First-principles data

| Formula | Space group | Case | Functional | Result |
|---|---|---|---|---|
| S6Se2Sn3Ti | C2 | 1 GPa | DFT (PBEsol) | volume 22.5 Å³ per atom |
| Mo5NbTi | Fmm2 | -0.5% strain applied along the [010] axis | DFT (PBEsol) | density of states within about 0.2 eV of the Fermi level 0.823 states/eV per atom; energy relative to the unstrained cell 0.336 meV/atom; uniaxial stress, positive in tension -1.261 GPa |
| ordered Sc0.5In0.5N | P3m1 | - | SevenNet-l3i5 (machine-learned potential) | energy of formation -0.81 eV per atom |
| FeNiPtRh | Pmmm | - | OFR2 | density of states within about 0.2 eV of the Fermi level 0.672 states/eV per atom; mean Fermi velocity 3.794 10⁵ m/s; spin polarisation near the Fermi level 3.46 %; largest spin moment on one atom 3.128 μB |
| GePd5Re | P4/mmm | - | DFT (PBEsol) | volume 15.1 Å³ per atom |
| In2Ir2MnPdTi2 | P-4m2 | - | PET-OMat-S (machine-learned potential) | lowest optical phonon at the zone centre (negative if imaginary) 80.10 cm⁻¹ |
| In4AlAsSb4 | R3m | - | r2SCAN meta-GGA | density of states within about 0.2 eV of the Fermi level 0.034 states/eV per atom |
| CdLi2O4Pb | Imma | Imma site ordering, fraction of unlike pairs = 46% | SevenNet-l3i5 (machine-learned potential) | volume 12.3 Å³ per atom |
| Al2Rh | Fm-3m | - | r2SCAN meta-GGA | elastic constant C44 42.61 GPa; Poisson's ratio (Hill average) 0.364; longitudinal speed of sound in a polycrystal 6.004 km/s; transverse speed of sound in a polycrystal 2.775 km/s; elastic Debye temperature 365.6 K |
| MgO7Si2Zn2 | P-42_1m | - | DFT (PBEsol) | calculated smallest direct gap 2.525 eV |
| CuTe8V4 | F-43m | - | HSE06 hybrid DFT | volume 25.2 Å³ per atom |
| AlBiLa2O6 | I4/m | - | HSE06 hybrid DFT | calculated band gap 2.67 eV |
| BaMoS4 | I4_1/a | - | optPBE-vdW | calculated band gap 1.09 eV |
| Ti2Cr | I4/mmm | -1.5% biaxial strain in the (001) plane | r2SCAN meta-GGA | volume 14.9 Å³ per atom |
| GeO2Sr2Te2 | C2/m | 6 GPa | B3PW91 | calculated band gap 1.84 eV |
| Pt2S3Se3W | Cm | - | rev-vdW-DF2 | density 8.506 g/cm³; mean distance to the nearest neighbour 2.433 Å; lattice constant a 12.61 Å; lattice constant b 3.499 Å; lattice constant c 8.285 Å; β of the conventional cell 104.3 ° |